First-principles data

Pb2HfZrF12 (C222)
functional: DFT (PBEsol)
cell volume per atom: 13.9 A^3/atom

Hf2TiNi4Ge4 (Immm)
functional: r2SCAN meta-GGA
lattice constant a: 3.879 angstrom
b lattice parameter: 6.414 angstrom
cell parameter along the c axis: 12.73 angstrom
mass density: 9.753 g/cm³
nearest-neighbor distance averaged over all atoms: 2.458 angstrom
distance from germanium to the closest atom in its first coordination shell: 2.348 angstrom

tetragonal FeNiPt₆ (P4/mmm), +2% equibiaxial strain in (001), other strain components zero
functional: SevenNet-l3i5 (machine-learned potential)
strain energy E_s: 17.92 meV/atom
average in-plane stress (tensile positive): 9.300 GPa

tetragonal CaO₆RuSr₂ (I4/m)
functional: MACE-MPA-0 (machine-learned potential)
lowest zone-center optical phonon frequency (negative if imaginary): -66.82 cm^-1

CdSn3O4 (I4mm)
functional: OFR2
harmonic mean of the directional hole effective masses: 0.652 m_e

trigonal HfSSe₅Sn₂ (P3m1), uniaxial [1-100] strain of +0.75%
functional: B1WC
calculated direct band gap: 1.822 eV

monoclinic I₄InOW (C2/m)
functional: rev-vdW-DF2
remark: doubtful: the average over energy may be far from the value at the Fermi level itself, and can even change the other way
near-Fermi-level density of states (DOS, window half-width ≈ 0.2 eV): 0.697 states/eV per atom

orthorhombic C₂HgN₂O₂ (Cmce)
functional: r2SCAN+D3(BJ)
cell volume per atom: 15.0 A^3/atom